Simulation summary

When CsRbWS4 (P21/m) is calculated with r2SCAN+rVV10 shifted to the HSE06 gap, the n (λ = 589 nm, E at 34° to c) is 2.29, the n (λ = 589 nm, E at 13° to a) is 2.34 and the index of refraction along b at a wavelength of 589 nm is 2.35. We ran r2SCAN + SOC on Na2CaZn2S4 (C2/m) and found that its spin-orbit-induced spin splitting in the valence band is 0.00 meV, its VB spin-splitting coefficient α is 0.00 eV Å, its spin splitting of the conduction band is 0.00 meV and its linear spin-splitting coefficient of the conduction band is 0.00 eV Å. We ran r2SCAN+rVV10 on Ra2MgAs2 (Ibam) and found that its average Bader charge of Ra is 1.32 e, its average Bader charge of Mg is 1.56 e and its average Bader charge of As is -2.10 e. When LaSi3 (P63/mmc) is calculated with DFT (r2SCAN), the nearest-neighbour spacing d(Si–Si) is 2.49 Å and the La–Si nearest-neighbor distance is 3.18 Å. When BaV2O6 (P-31m) is calculated with r2SCAN + SOC, the spin-orbit-induced spin splitting in the valence band is 0.00 meV, the VB spin-splitting coefficient α is 0.00 eV Å, the spin splitting of the conduction band is 0.00 meV and the linear spin-splitting coefficient of the conduction band is 0.00 eV Å. When ScGaO3 (R-3) is calculated with DFT (r2SCAN), the Eg (r2SCAN, no SOC) is 4.90 eV. When ZrIrGe (P-62m) is calculated with DFT (r2SCAN), the incompressibility is 208 GPa. We ran r2SCAN+rVV10 on C4H3CuI2N2 (P21/c) and found that its single-crystal elastic constant C46 is 3.3 GPa. When Co7Ru (Fm-3m) is calculated with DFT (r2SCAN), the enthalpy of formation is 0.07 eV/atom. When BiCuO(AsO4) (P-1) is calculated with r2SCAN+U, the n(Bi 6s) per atom summed over filled states is 1.7, the normalized first moment of the occupied Bi 6s projected density of states about the VBM is -8.12 eV, the n(Bi 6p) per atom summed over filled states is 1.4, the normalized first moment of the occupied Bi 6p projected density of states about the VBM is -3.50 eV, the n(Cu 3d) per atom summed over filled states is 9.2 and the normalized first moment of the occupied Cu 3d projected density of states about the VBM is -2.98 eV. We ran DFT (r2SCAN) on Ta3Mo2Fe (P4/mmm) (remark: metallic, and in good metals electrons carry most of the heat) and found that its B/G is 2.73, its speed of sound (longitudinal) is 4.94 km/s, its S-wave velocity VS is 2.45 km/s, its average sound velocity is 2.75 km/s, its Debye temperature θD is 326 K and its minimal lattice thermal conductivity (k_min) is 0.86 W m⁻¹ K⁻¹. We ran DFT (r2SCAN) on CuCd2(PO4)2 (P-1) and found that its B/G is 2.80, its speed of sound (longitudinal) is 5.04 km/s, its S-wave velocity VS is 2.48 km/s, its average sound velocity is 2.78 km/s, its Debye temperature θD is 355 K and its minimal lattice thermal conductivity (k_min) is 1.0 W m⁻¹ K⁻¹. We ran DFT (r2SCAN) on ScRuSbO6 (P42nm) and found that its average Bader charge of Sc is 2.15 e, its average Bader charge of Ru is 1.95 e, its average Bader charge of Sb is 3.04 e and its average Bader charge of O is -1.19 e. We ran DFT (r2SCAN) on MgIn4Ga (C2/m) and found that its enthalpy of formation is 0.00 eV/atom. When Cs2Ag2ThS4 (C2/m) is calculated with r2SCAN+rVV10, the me* is 0.75 m₀. When LaMgSn2 (I-42m) is calculated with DFT (r2SCAN), the incompressibility is 57 GPa. We ran r2SCAN+rVV10 on PdAu2Sb6 (P-31m) and found that its Pd 4d partial density of states at the Fermi level per eV per Pd atom is 0.24, its Au 5d partial density of states at the Fermi level per eV per Au atom is 0.14, its Sb 5s partial density of states at the Fermi level per eV per Sb atom is 0.060 and its Sb 5p partial density of states at the Fermi level per eV per Sb atom is 0.37. When ZrRhAs (F-43m) is calculated with DFT (r2SCAN), the conduction-band density-of-states effective mass is 3.4 m₀, the effective DOS Nc (T = 300 K) is 1.6e+20 per cm³, the energy separation between the two lowest conduction bands is 0.15 eV, the effective mass of holes is 0.49 m₀, the hole DOS effective mass is 1.6 m₀ and the effective density of states for holes at T = 300 K is 4.9e+19 per cm³. When CsBaVS4 (Pnma) is calculated with r2SCAN+rVV10, the E(VB) − E(VB−1) is 0.00 eV. We ran r2SCAN+rVV10 on Tm2HgSe4 (Fd-3m) (remark: 4f levels left out) and found that its calculated E_gap is 0.19 eV. We ran r2SCAN+rVV10 on Ba5Sb2OS (P4/mmm) and found that its band gap pressure coefficient is -45.7 meV/GPa, its calculated V(dE_g/dV) is 1.79 eV, its calculated slope of the minimum direct gap vs. ln(V/V0) is 1.79 eV and its K is 39.2 GPa. When LaPd2BiAs (P4/nmm) is calculated with DFT (r2SCAN), the magnitude of the Bi quadrupole coupling constant is 93.0 MHz, the maximum bismuth nuclear quadrupole resonance (NQR) frequency is 15.5 MHz, the EFG tensor eigenvalue Vzz for As is -8.71 ×10²¹ V/m², the As quadrupolar asymmetry parameter ηQ is 0.00, the magnitude of the As quadrupole coupling constant is 65.5 MHz and the maximum arsenic nuclear quadrupole resonance (NQR) frequency is 32.8 MHz. We ran GW (G₀W₀@r2SCAN) on Ti3GeO8 (C222) and found that its calculated minimum vertical gap between the valence and conduction bands is 4.21 eV, its Z(VBM) is 0.73, its QP weight at the CBM is 0.74, its calculated band-gap energy (incl. SOC) is 4.19 eV and its calculated direct band gap with SOC is 4.21 eV. When Zn2HfF8 (C2/m) is calculated with hybrid DFT (HSE06), the calculated minimum vertical gap between the valence and conduction bands is 7.55 eV, the calculated band-gap energy (incl. SOC) is 7.20 eV and the calculated direct band gap with SOC is 7.54 eV.